Relaxed structures from a DFT study of an ordered monolayer of the thiol C10H5F17S (R-SH → RS* + ½ H2, R = 1H,1H,2H,2H-perfluorodecyl) on bare NiAl(110)

They can include metastable forms, forms that only their symmetry keeps from distorting, and reference structures, such as a clean host or a free molecule. Many lattices were held, and may come from another functional. Learned potentials proposed many of the starting structures, and made any amorphous part.

A slab (20 Al, 20 C, 34 F, 8 H, 20 Ni and 2 S atoms), relaxed in rev-vdW-DF2 with the first 20 atoms held:
104
Lattice="-8.5724 8.0821 0 -2.8575 -4.0411 0 0 0 42" pbc="T T F"
Ni -2.857 -2.02 1
Al -4.286 0 1
Al -1.429 0 1
Ni -8.572 2.021 1
Ni -5.715 2.021 1
Ni -2.858 2.021 1
Al -10.001 4.041 1
Al -7.144 4.041 1
Al -4.286 4.041 1
Ni -8.572 6.062 1
Al -4.286 -2.021 3.021
Al -1.429 -2.021 3.021
Ni -5.715 0 3.021
Ni -2.857 0 3.021
Ni 0 0 3.021
Al -7.144 2.021 3.021
Al -4.286 2.021 3.021
Ni -8.572 4.041 3.021
Ni -5.715 4.041 3.021
Al -7.144 6.062 3.021
Al -1.473 -0.034 5.036
Ni -5.688 2.01 5.027
Ni -2.889 1.993 5.031
Ni -2.893 -2.082 5.065
Al -4.322 -0.052 5.071
Al -7.135 0.002 5.067
Ni -8.538 2.054 5.065
Al -9.998 4.03 5.102
Al -7.082 4.058 5.054
Ni -8.565 6.047 5.119
Ni -2.913 -0.064 7.015
Al -1.516 -2.061 7.141
Ni -0.237 -0.058 7.055
Al -4.285 1.92 7.075
Al -7.067 2.092 7.058
Ni -8.354 4.097 7.064
Al -7.049 6.058 7.13
Al -4.357 -2.054 7.178
Ni -5.758 -0.037 7.16
Ni -5.593 4.042 7.186
S -10.006 3.977 8.554
S -4.235 3.986 8.995
H -4.067 1.544 9.471
C -4.161 2.467 10.075
C -9.941 3.992 10.409
H -4.896 -1.272 10.452
H -7.767 3.857 10.458
H -8.595 2.288 10.621
H -5.117 2.427 10.615
H -10.027 5.047 10.71
H -7.978 7.49 10.752
C -8.645 3.354 10.901
C -2.974 2.617 11.019
F -2.377 0.307 11.106
H -5.972 -0.553 11.677
C -2.806 1.376 11.878
F -4.02 1.01 12.43
C -8.572 3.475 12.415
F -3.442 -2.124 12.463
F -7.215 1.531 12.559
F -6.211 3.511 12.608
F -8.574 4.807 12.774
C -1.79 1.591 13.042
C -7.307 2.811 13.049
F -9.686 2.895 12.983
F -1.042 -0.646 13.315
F -5.097 -1.382 13.763
C -1.561 0.397 14.027
F -2.772 0.035 14.543
C -7.296 2.753 14.618
F -2.247 -2.948 14.721
F -5.741 0.955 14.735
F -4.942 3.019 14.922
F -8.331 1.954 15.011
F -7.503 4.016 15.086
C -3.457 -3.32 15.232
C -5.975 2.191 15.259
F -8.407 6.569 15.544
F -3.991 -2.281 15.936
C -0.373 -0.469 16.232
F -1.588 -0.835 16.738
C -6.027 2.071 16.828
F -4.473 0.26 16.972
F -9.636 4.273 16.95
F -7.063 1.251 17.17
F -3.675 2.323 17.174
F -6.255 3.312 17.34
C -10.858 3.912 17.443
C -4.72 1.5 17.486
F -7.217 5.726 17.772
F -2.821 -3.126 18.138
C -7.776 6.772 18.444
C -4.79 1.373 19.048
F -8.979 6.388 18.964
F -3.179 -0.41 19.254
F -8.456 3.373 19.253
F -5.807 0.529 19.385
F -2.441 1.644 19.51
F -5.035 2.6 19.593
C -3.488 0.819 19.721
C -9.699 3.041 19.661
F -10.199 4.041 20.418
F -6.761 5.964 20.418
F -3.706 0.731 21.053

A slab (20 Al, 20 C, 34 F, 8 H, 20 Ni and 2 S atoms), relaxed in rev-vdW-DF2 with the first 20 atoms held:
104
Lattice="-8.5724 8.0821 0 -2.8575 -4.0411 0 0 0 42" pbc="T T F"
Ni -2.857 -2.02 1
Al -4.286 0 1
Al -1.429 0 1
Ni -8.572 2.021 1
Ni -5.715 2.021 1
Ni -2.858 2.021 1
Al -10.001 4.041 1
Al -7.144 4.041 1
Al -4.286 4.041 1
Ni -8.572 6.062 1
Al -4.286 -2.021 3.021
Al -1.429 -2.021 3.021
Ni -5.715 0 3.021
Ni -2.857 0 3.021
Ni 0 0 3.021
Al -7.144 2.021 3.021
Al -4.286 2.021 3.021
Ni -8.572 4.041 3.021
Ni -5.715 4.041 3.021
Al -7.144 6.062 3.021
Al -1.476 -0.042 5.032
Ni -5.68 2.005 5.023
Ni -2.894 1.986 5.042
Al -7.082 4.048 5.05
Ni -2.893 -2.092 5.063
Al -4.321 -0.058 5.069
Al -7.131 -0.007 5.069
Ni -8.534 2.039 5.072
Al -9.995 4.02 5.099
Ni -8.567 6.038 5.112
Ni -2.917 -0.083 7.016
Ni -0.238 -0.076 7.045
Al -1.517 -2.07 7.133
Al -4.289 1.9 7.11
Al -7.056 2.075 7.059
Ni -8.34 4.081 7.062
Al -7.056 6.057 7.12
Al -4.351 -2.08 7.167
Ni -5.742 -0.08 7.151
Ni -5.602 4.057 7.172
S -10.009 3.981 8.529
S -4.253 3.9 8.977
H -5.083 1.677 9.724
H -2.751 1.135 10.061
C -4.475 2.475 10.177
C -10.049 3.926 10.375
H -8.688 2.22 10.463
H -8.121 7.438 10.636
C -3.142 1.94 10.71
H -7.899 3.801 10.703
H -10.121 4.967 10.725
H -5.242 -1.303 10.761
C -8.811 3.219 10.917
H -5.061 2.938 10.985
F -4.357 0.46 12.13
C -3.343 1.408 12.116
F -1.907 -0.493 12.206
C -8.967 3.056 12.418
F -3.837 -2.545 12.453
F -7.502 1.199 12.52
F -7.215 6.304 12.674
C -2.084 0.747 12.769
F -3.747 2.434 12.943
F -6.656 3.222 12.874
F -9.196 4.286 12.994
C -7.735 2.411 13.121
C -2.176 0.655 14.34
F -1.498 -1.614 14.577
F -11.358 3.998 14.643
F -3.448 0.296 14.69
C -7.882 2.204 14.669
F -4.775 -2.135 14.814
F -6.336 0.398 14.809
F -6.085 5.412 14.879
C -1.2 -0.36 15.023
F -5.572 2.449 15.193
F -8.151 3.417 15.232
C -6.622 1.6 15.386
C -1.283 -0.378 16.599
F -8.496 5.739 16.668
F -2.454 -0.989 16.946
C -6.809 1.389 16.934
F -5.366 -0.498 17.12
F -1.299 0.895 17.078
F -10.386 3.644 17.117
F -5.03 4.619 17.14
C -8.663 6.945 17.284
F -4.469 1.511 17.423
F -7.056 2.604 17.503
C -5.574 0.74 17.654
C -8.86 6.696 18.819
F -7.247 4.924 18.999
F -9.893 5.824 19.003
C -5.739 0.576 19.204
F -4.232 -1.291 19.435
F -0.593 -0.204 19.429
F -6.817 -0.223 19.456
F -9.426 2.904 19.533
C -7.618 6.096 19.558
F -3.411 0.716 19.794
F -5.952 1.796 19.775
C -4.507 -0.064 19.927
F -7.961 5.874 20.847
F -4.797 -0.18 21.242

A slab (20 Al, 20 C, 34 F, 8 H, 20 Ni and 2 S atoms), relaxed in rev-vdW-DF2 with the first 20 atoms held:
104
Lattice="2.8575 8.0821 0 -5.7149 4.0411 0 0 0 42" pbc="T T F"
Ni -2.857 2.021 1
Ni 0 2.021 1
Al -4.286 4.041 1
Al -1.429 4.041 1
Al 1.429 4.041 1
Ni -2.857 6.062 1
Ni 0 6.062 1
Al -1.429 8.082 1
Al 1.429 8.082 1
Ni -2.858 10.103 1
Ni 0 0 3.021
Al -1.429 2.021 3.021
Ni -2.857 4.041 3.021
Ni 0 4.041 3.021
Al -4.286 6.062 3.021
Al -1.429 6.062 3.021
Al 1.429 6.062 3.021
Ni -2.857 8.082 3.021
Ni 0 8.082 3.021
Al -1.429 10.103 3.021
Al -4.335 4.029 5.047
Ni -2.836 6.029 5.048
Al -4.285 8.065 5.017
Al -1.417 8.076 5.024
Ni -0.021 2.006 5.086
Al -1.413 4.027 5.072
Ni -0.017 6.054 5.051
Al 1.452 8.061 5.062
Ni -2.824 10.077 5.071
Ni -0.014 10.105 5.09
Ni -2.984 3.987 6.937
Ni -2.845 8.067 6.945
Ni 0.161 3.992 7.045
Ni 0.012 8.064 6.98
Al -1.44 1.971 7.147
Al -4.256 6.058 7.127
Al 1.431 6.051 7.071
Al -1.42 6.153 7.16
Ni 2.838 8.082 7.18
Al -1.433 9.989 7.311
S -1.47 4.241 8.533
S -2.073 11.29 9.186
H -3.646 9.466 9.654
H 1.442 7.027 10.143
C -3.388 10.411 10.165
C -1.478 4.374 10.373
H 0.003 2.798 10.566
H -0.808 5.208 10.634
H -1.692 2.231 10.652
H -2.511 4.617 10.665
C -1.004 3.044 10.943
F -1.101 8.691 11.278
F -3.118 7.781 11.421
C -2.974 10.165 11.622
C -2.331 8.816 11.9
H -2.282 10.946 11.976
H 1.843 6.18 12.257
C -0.954 3.109 12.454
F -4.926 5.548 12.534
F 1.553 8.873 12.699
F -0.129 4.14 12.861
F -2.21 3.373 12.959
C -0.437 1.782 13.086
F -0.356 7.021 13.395
C -2.135 8.614 13.443
F -2.43 6.255 13.575
F -1.291 9.609 13.864
C -1.579 7.245 13.966
F -3.358 8.804 14.027
C -0.312 1.77 14.647
F -4.269 4.206 14.73
F 2.215 7.506 14.877
F 0.548 2.765 15.01
F -1.544 2.03 15.168
C -5.502 4.462 15.253
C -1.424 7.191 15.54
F 0.34 5.589 15.597
F -1.747 4.838 15.729
F -0.558 8.177 15.917
C -0.896 5.83 16.118
F -2.643 7.433 16.101
C -5.39 4.461 16.821
F -3.573 2.919 16.973
F -2.775 10.176 17.019
F -4.553 5.472 17.191
F -0.914 0.649 17.342
C -1.982 11.207 17.434
C -0.785 5.796 17.691
F -0.972 3.419 17.844
F 1.071 4.292 17.817
F 0.025 6.816 18.098
F -2.026 5.976 18.228
C -0.202 4.462 18.269
C -1.937 11.189 19.002
F -2.06 8.797 19.255
F -0.055 9.703 19.261
F -4.033 4.148 19.443
F 2.514 7.287 19.494
C -1.343 9.881 19.627
C -0.145 4.374 19.832
F 0.424 3.19 20.159
F -1.379 4.423 20.376
F 0.603 5.371 20.353
F -1.396 9.991 20.974

A slab (12 Al, 10 C, 17 F, 4 H, 12 Ni and 1 S atoms), relaxed in rev-vdW-DF2 with the first 12 atoms held:
56
Lattice="-5.7149 4.0411 0 -2.8575 -4.0411 0 0 0 42" pbc="T T F"
Ni -2.857 -2.02 1
Al -7.144 0 1
Al -4.286 0 1
Al -1.429 0 1
Ni -5.715 2.021 1
Ni -2.857 2.021 1
Al -4.286 -2.021 3.021
Al -1.429 -2.021 3.021
Ni -5.715 0 3.021
Ni -2.857 0 3.021
Ni 0 0 3.021
Al -4.286 2.021 3.021
Ni -2.851 -1.968 5.044
Ni -5.726 -1.973 5.064
Al -7.139 0.049 5.055
Al -4.284 0.04 5.073
Al -1.435 0.035 5.057
Ni -5.708 2.051 5.052
Ni -2.845 -3.991 6.993
Al -4.261 -2.027 7.066
Ni -2.827 0.043 7.096
Ni -5.778 0.057 7.086
Al -4.308 2.107 7.119
Al -1.438 -1.955 7.177
S -4.252 0.252 8.828
H -3.986 2.522 9.793
H -4.588 -2.761 9.971
C -3.891 1.5 10.193
C -2.493 1.315 10.771
F -2.368 -1.085 10.867
H -4.68 1.343 10.943
H -5.12 -1.854 11.405
F -8.547 0.03 11.506
C -2.337 0.071 11.628
C -0.993 0.065 12.428
F -3.383 -0.018 12.529
F -6.53 1.754 12.748
F -3.777 -2.797 13.118
C -6.498 2.933 13.447
F -4.115 2.885 13.358
F -1.809 -1.086 14.342
C -5.146 2.983 14.254
F -5.056 0.64 14.689
F -7.927 0.14 14.897
C -4.984 1.843 15.33
F -2.596 1.823 15.256
C -3.635 1.892 16.137
F -6.008 1.942 16.225
F -3.491 -0.46 16.544
F -6.436 -0.961 16.811
C -3.454 0.743 17.187
F -1.042 0.712 17.179
C -2.114 0.781 17.998
F -4.47 0.801 18.095
F -4.885 -2.14 18.746
F -2.095 -0.292 18.822

A slab (12 Al, 10 C, 17 F, 4 H, 12 Ni and 1 S atoms), relaxed in rev-vdW-DF2 with the first 12 atoms held:
56
Lattice="-5.7149 4.0411 0 -2.8575 -4.0411 0 0 0 42" pbc="T T F"
Ni -2.857 -2.02 1
Al -7.144 0 1
Al -4.286 0 1
Al -1.429 0 1
Ni -5.715 2.021 1
Ni -2.857 2.021 1
Al -4.286 -2.021 3.021
Al -1.429 -2.021 3.021
Ni -5.715 0 3.021
Ni -2.857 0 3.021
Ni 0 0 3.021
Al -4.286 2.021 3.021
Ni -2.871 -2.031 5.05
Al -1.414 -0.027 5.016
Ni -5.674 -2.033 5.098
Al -7.138 -0.027 5.073
Al -4.297 -0.012 5.058
Ni -5.745 1.976 5.065
Ni -2.801 0.013 6.918
Ni -0.03 -0.029 6.97
Ni -5.702 0.016 7.113
Al -4.314 2.019 7.077
Al -1.446 -2.029 7.205
Al -4.21 -2.065 7.28
S -5.332 -1.051 9.079
H -3.365 0.226 9.706
H -5.262 1.876 9.958
C -4.285 -0.06 10.241
F -7.276 0.538 10.843
C -4.968 1.194 10.775
H -4.025 -0.75 11.056
H -4.238 1.737 11.398
F -1.289 -0.899 11.527
C -6.197 0.922 11.623
C -6.642 2.18 12.441
F -5.954 -0.112 12.508
F -3.205 -2.481 12.752
F -5.555 2.626 13.14
F -2.952 0.17 13.363
C -2.107 -2.057 13.454
C -2.514 -0.767 14.26
F -7.459 1.023 14.348
F -4.756 -1.452 14.686
F -1.411 -0.292 14.903
C -3.645 -0.996 15.334
F -4.442 1.253 15.269
C -4.04 0.29 16.148
F -3.22 -1.939 16.223
F -6.307 -0.362 16.551
F -2.938 0.727 16.827
C -5.187 0.08 17.194
F -6.026 2.342 17.17
C -5.604 1.36 17.996
F -4.794 -0.851 18.109
F -4.579 1.821 18.743
F -6.623 1.023 18.819

A slab (12 Al, 10 C, 17 F, 4 H, 12 Ni and 1 S atoms), relaxed in rev-vdW-DF2 with the first 12 atoms held:
56
Lattice="-5.7149 4.0411 0 -2.8575 -4.0411 0 0 0 42" pbc="T T F"
Ni -2.857 -2.02 1
Al -7.144 0 1
Al -4.286 0 1
Al -1.429 0 1
Ni -5.715 2.021 1
Ni -2.857 2.021 1
Al -4.286 -2.021 3.021
Al -1.429 -2.021 3.021
Ni -5.715 0 3.021
Ni -2.857 0 3.021
Ni 0 0 3.021
Al -4.286 2.021 3.021
Ni -2.862 -2.028 5.029
Al -1.418 -0.018 5.012
Ni -5.689 -2.03 5.12
Al -7.141 -0.028 5.066
Al -4.296 -0.013 5.062
Ni -5.741 1.978 5.065
Ni -2.803 0.024 6.928
Ni -0.036 -0.022 6.958
Ni -5.722 -0.014 7.09
Al -4.342 2.003 7.125
Al -1.451 -2.023 7.18
Al -4.19 -2.038 7.256
S -5.528 -1.22 9.036
H -5.939 1.785 9.82
H -3.966 0.332 10.06
C -4.942 -0.075 10.369
H -6.994 0.594 10.625
C -5.978 1.02 10.615
H -4.818 -0.715 11.255
F -0.926 -0.217 11.371
C -5.751 1.697 11.949
F -2.341 -1.784 12.047
F -4.501 2.297 11.988
C -1.101 -1.243 12.269
F -5.783 0.765 12.959
F -4.782 -2.551 13.22
C -1.056 -0.675 13.731
F -3.357 -0.095 13.826
F -5.523 3.88 13.941
C -2.121 0.431 14.06
F -1.264 -1.71 14.593
F -5.817 -0.932 15.088
C -2.072 0.945 15.549
F -4.388 1.515 15.677
F -3.694 -2.565 15.775
C -3.146 2.034 15.904
F -2.261 -0.117 16.382
F -6.895 0.672 16.971
C -5.952 -1.505 17.39
F -4.725 -0.961 17.636
F -5.414 3.13 17.628
C -7.02 -0.419 17.754
F -3.29 1.486 18.237
F -6.828 -0.052 19.042

A slab (28 Al, 20 C, 34 F, 8 H, 28 Ni and 2 S atoms), relaxed in rev-vdW-DF2 with the first 28 atoms held:
120
Lattice="8.5724 8.0821 0 -5.7149 4.0411 0 0 0 42" pbc="T T F"
Ni -2.857 2.021 1
Ni 0 2.021 1
Al -4.286 4.041 1
Al -1.429 4.041 1
Al 1.429 4.041 1
Al 4.286 4.041 1
Ni -2.857 6.062 1
Ni 0 6.062 1
Ni 2.857 6.062 1
Ni 5.715 6.062 1
Al 1.429 8.082 1
Al 4.286 8.082 1
Al 7.144 8.082 1
Ni 2.857 10.103 1
Ni 0 0 3.021
Al -1.429 2.021 3.021
Al 1.429 2.021 3.021
Ni -2.857 4.041 3.021
Ni 0 4.041 3.021
Ni 2.858 4.041 3.021
Al -1.429 6.062 3.021
Al 1.429 6.062 3.021
Al 4.286 6.062 3.021
Ni 0 8.082 3.021
Ni 2.857 8.082 3.021
Ni 5.715 8.082 3.021
Al 1.429 10.103 3.021
Al 4.286 10.103 3.021
Al -4.275 4.036 5.036
Al -1.441 4.036 5.034
Ni -2.843 6.08 5.041
Al -1.408 8.083 5.031
Al 1.428 8.079 5.028
Al 4.267 8.071 5.036
Ni 5.703 10.072 5.041
Ni -0.004 2.015 5.103
Al 1.428 4.031 5.105
Ni 0.023 6.037 5.073
Ni 2.835 6.045 5.061
Ni 5.729 6.068 5.059
Al 7.144 8.081 5.103
Ni 2.843 10.113 5.068
Ni -2.858 4.032 7.002
Ni 3.052 3.996 7.043
Ni 0.025 8.082 6.993
Ni 2.831 8.089 6.992
Ni 5.536 8.091 7.046
Al -1.506 2.001 7.143
Al 1.498 2.018 7.126
Ni -0.205 3.955 7.059
Ni -5.523 4.089 7.06
Al 4.279 6.056 7.148
Al 1.422 10.053 7.133
Al -1.405 6.037 7.167
Al 1.435 6.136 7.151
Al 4.272 10.106 7.172
S 1.46 4.224 8.544
S 7.123 7.93 8.599
H 0.86 9.441 9.964
F 1.563 1.626 10.298
C 1.797 4.585 10.338
H 2.241 5.592 10.342
H -2.121 7.396 10.281
C 6.88 7.513 10.405
H 2.519 9.854 10.455
H 5.834 7.775 10.621
C 1.456 10.076 10.646
H 0.821 4.618 10.841
C 2.761 3.59 10.97
H 7.555 8.171 10.971
F -1.83 4.787 11.212
C 2.086 2.301 11.388
F 0.594 7.424 11.561
H 3.201 4.044 11.874
F 2.729 7.906 11.963
F -4.374 3.687 12.148
C -2.673 5.357 12.135
C 1.124 9.668 12.067
F 1.017 2.568 12.225
F 5.487 5.815 12.319
F -2.316 2.162 12.397
C 1.436 8.165 12.356
C -3.395 4.229 12.936
F -1.915 6.078 13.021
F 1.816 10.442 12.97
F 1.022 5.406 13.198
C -2.455 3.063 13.419
F -1.227 3.565 13.726
C 1.289 7.695 13.844
F 3.014 6.05 13.936
F -3.974 4.798 14.033
C 1.665 6.198 14.107
F 5.602 8.119 14.072
F -0.01 7.883 14.231
F 4.203 10.245 14.51
F 2.108 8.459 14.62
F -1.052 0.978 14.691
C -3.026 2.328 14.683
F 2.077 3.549 14.836
C 6.179 9.001 14.942
C 1.281 5.689 15.545
F -0.066 5.467 15.578
F -2.81 3.121 15.771
C 2.027 4.362 15.933
F 5.629 6.149 15.895
F 3.302 4.672 16.307
F 1.969 10.852 16.325
C 5.965 8.476 16.401
F 1.591 6.644 16.467
F 0.242 2.936 16.597
C 6.381 6.989 16.635
F 4.639 8.593 16.713
F -2.863 5.769 16.802
C 1.341 3.569 17.093
F 6.698 9.231 17.267
C 2.258 2.486 17.754
F 6.2 6.691 17.941
F 0.952 4.441 18.07
F 1.498 1.688 18.534
F 3.211 3.059 18.518

A slab (28 Al, 20 C, 34 F, 8 H, 28 Ni and 2 S atoms), relaxed in rev-vdW-DF2 with the first 28 atoms held:
120
Lattice="8.5724 8.0821 0 -5.7149 4.0411 0 0 0 42" pbc="T T F"
Ni -2.857 2.021 1
Ni 0 2.021 1
Al -4.286 4.041 1
Al -1.429 4.041 1
Al 1.429 4.041 1
Al 4.286 4.041 1
Ni -2.857 6.062 1
Ni 0 6.062 1
Ni 2.857 6.062 1
Ni 5.715 6.062 1
Al 1.429 8.082 1
Al 4.286 8.082 1
Al 7.144 8.082 1
Ni 2.857 10.103 1
Ni 0 0 3.021
Al -1.429 2.021 3.021
Al 1.429 2.021 3.021
Ni -2.857 4.041 3.021
Ni 0 4.041 3.021
Ni 2.858 4.041 3.021
Al -1.429 6.062 3.021
Al 1.429 6.062 3.021
Al 4.286 6.062 3.021
Ni 0 8.082 3.021
Ni 2.857 8.082 3.021
Ni 5.715 8.082 3.021
Al 1.429 10.103 3.021
Al 4.286 10.103 3.021
Ni -0.01 6.028 5.023
Al 7.16 8.041 5.018
Al -1.428 8.052 5.039
Ni 5.726 10.074 5.035
Ni -0.004 1.993 5.052
Al -4.269 4.008 5.072
Al -1.426 4.01 5.093
Al 1.414 4.007 5.06
Ni -2.851 6.015 5.053
Ni 2.865 6.021 5.07
Ni 5.698 6.047 5.077
Al 4.255 8.05 5.086
Al 1.441 8.053 5.078
Ni 2.847 10.06 5.059
Ni 5.776 8.067 6.929
Ni 2.853 4.007 6.967
Ni 0.001 8.046 6.982
Ni 2.849 12.079 6.982
Al -1.414 1.925 7.123
Ni -2.865 4.032 7.121
Ni 0.046 3.987 7.094
Al 1.397 6.016 7.117
Al -1.42 6.103 7.136
Al 4.276 10.088 7.113
Al 1.451 1.972 7.16
Al 4.305 5.97 7.214
Ni 2.815 8.072 7.152
Al 1.427 10.079 7.205
S -1.49 3.636 8.874
S 3.812 7.338 9.06
H 2.013 5.763 9.707
H 5.87 9.758 9.719
H -0.172 1.107 9.778
H 4.161 4.488 9.786
C -1.937 2.335 10.16
C 2.893 6.197 10.212
C -0.723 1.54 10.635
C 3.876 5.114 10.653
F 6.559 7.63 10.765
H -2.388 2.913 10.978
H 4.797 5.574 11.047
F 3.412 10.959 11.044
H 2.55 6.818 11.054
H -0.028 2.171 11.211
F -1.556 6.09 11.151
F 2.118 3.638 11.314
C 7.382 8.466 11.5
C 3.314 4.208 11.721
C -1.433 7.075 12.101
F -0.142 7.536 12.062
C 2.811 11.626 12.085
F 3.596 8.692 12.487
F 6.634 8.936 12.563
F -4.829 4.371 12.652
F 1.251 9.915 12.704
F 3.044 4.926 12.87
F -1.792 4.1 13.11
F 0.218 5.05 13.135
C 2.345 10.591 13.172
C -1.681 6.453 13.514
C 3.429 9.525 13.561
C -1.013 5.048 13.721
F -3.024 6.317 13.703
F 4.602 10.174 13.815
F 4.659 6.969 14.152
F 1.987 11.292 14.283
F 0.175 2.649 14.396
F -1.183 7.311 14.454
F 1.92 7.969 14.548
C 3.072 8.656 14.818
C -0.842 4.657 15.23
C 4.177 7.625 15.246
C -0.557 3.123 15.447
F -1.75 2.464 15.474
F 2.964 5.599 15.575
F 0.191 5.382 15.744
F 5.204 8.314 15.824
F -1.986 4.981 15.902
F 2.867 9.485 15.88
F -4.964 4.595 16.158
F 0.019 9.41 16.229
C 3.651 6.549 16.264
F 1.517 3.223 16.619
C 0.225 2.813 16.766
C 4.778 5.827 17.07
C 0.267 1.304 17.174
F 2.811 7.134 17.169
F -0.958 0.851 17.512
F 4.24 4.776 17.729
F -0.355 3.505 17.792
F 5.342 6.656 17.972
F 1.086 1.17 18.24

A slab (28 Al, 20 C, 34 F, 8 H, 28 Ni and 2 S atoms), relaxed in rev-vdW-DF2 with the first 28 atoms held:
120
Lattice="-8.5724 4.0411 0 -2.8575 -8.0821 0 0 0 42" pbc="T T F"
Ni -5.715 -6.061 1
Ni -2.857 -6.061 1
Al -10.001 -4.041 1
Al -7.144 -4.041 1
Al -4.286 -4.041 1
Al -1.429 -4.041 1
Ni -8.572 -2.02 1
Ni -5.715 -2.02 1
Ni -2.857 -2.02 1
Al -7.144 0 1
Al -4.286 0 1
Al -1.429 0 1
Ni -8.572 2.021 1
Ni -5.715 2.021 1
Al -4.286 -6.061 3.021
Ni -8.572 -4.041 3.021
Ni -5.715 -4.041 3.021
Ni -2.857 -4.041 3.021
Al -10.001 -2.021 3.021
Al -7.144 -2.021 3.021
Al -4.286 -2.02 3.021
Al -1.429 -2.02 3.021
Ni -8.572 0 3.021
Ni -5.715 0 3.021
Ni -2.857 0 3.021
Ni 0 0 3.021
Al -7.144 2.021 3.021
Al -4.286 2.021 3.021
Al -10.01 -4.062 5.039
Al -7.141 -4.037 5.038
Al -4.287 -4.049 5.006
Ni -5.705 -2.024 5.014
Ni -5.736 -6.064 5.085
Ni -2.829 -6.058 5.056
Ni -8.596 -2.035 5.086
Ni -2.861 -1.997 5.058
Al -9.983 -0.001 5.088
Al -7.175 -0.008 5.064
Al -4.278 0.007 5.063
Al -1.437 0.006 5.07
Ni -8.566 2.003 5.069
Ni -5.696 2.012 5.081
Ni -2.927 -4.018 6.933
Ni -5.771 -0.027 6.945
Ni -5.685 -4.05 6.962
Ni -8.578 -4.029 6.962
Ni -8.559 4.026 6.99
Al -4.262 -6.07 7.13
Al -7.111 -2.063 7.12
Al -1.431 -2.003 7.139
Ni -8.542 0.031 7.141
Ni -2.892 -0.047 7.075
Al -4.311 -2.058 7.172
Al -7.132 2.046 7.205
Al -7.14 -5.956 7.275
Al -10.024 -2.075 7.266
S -3.986 0.534 8.973
S -9.472 -0.691 9.091
H -7.415 -1.916 9.718
H -4.8 -6.523 9.867
H -9.288 -3.573 9.873
H -1.436 -0.865 9.979
F -3.527 -2.228 10.249
C -8.355 -1.647 10.231
C -2.707 0.881 10.283
C -9.104 -2.884 10.719
C -2.043 -0.402 10.777
H -10.081 -2.593 11.136
H -8.112 -0.959 11.055
H -3.24 1.399 11.091
F -6.297 2.302 11.188
F -7.108 -4.055 11.33
C -3.034 -1.442 11.284
H -1.36 -0.146 11.604
F -3.247 -4.559 11.685
C -8.347 -3.641 11.791
F -1.243 -2.914 11.822
F -4.119 -0.831 11.875
C -9.117 -4.922 12.259
C -2.421 -2.421 12.328
F -7.552 3.525 12.56
C -3.339 -3.647 12.703
F -4.636 -3.239 12.805
F -8.117 -2.829 12.883
F -6.852 0.385 12.918
F -4.437 1.931 13.186
F -3.855 -6.469 13.361
F -2.12 -1.694 13.447
C -5.687 2.399 13.502
C -2.949 -4.349 14.048
F -10.214 -0.703 13.953
C -6.554 1.182 13.987
C -3.812 -5.604 14.423
F -4.95 -0.525 14.447
F -8.443 -4.806 14.541
F -7.717 1.666 14.513
F -5.08 -5.186 14.689
F -7.825 -1.053 15.048
F -3.082 -3.446 15.06
C -5.845 0.29 15.076
F -10.844 -3.199 15.235
F -2.266 0.202 15.436
F -5.942 -2.774 15.593
C -3.259 -6.403 15.667
C -6.853 -0.6 15.889
F -5.17 1.086 15.954
C -4.369 -7.245 16.382
F -2.726 -5.539 16.577
C -6.185 -1.845 16.558
F -8.961 2.777 16.69
F -7.433 0.17 16.857
F -5.165 -6.401 17.097
F -5.001 -1.473 17.132
F -8.298 -2.788 17.19
C -0.978 -0.255 17.364
C -7.053 -2.538 17.659
F -6.471 -3.711 17.994
F -2.02 -0.756 18.063
F -2.943 -7.803 18.229
F -7.142 -1.771 18.765
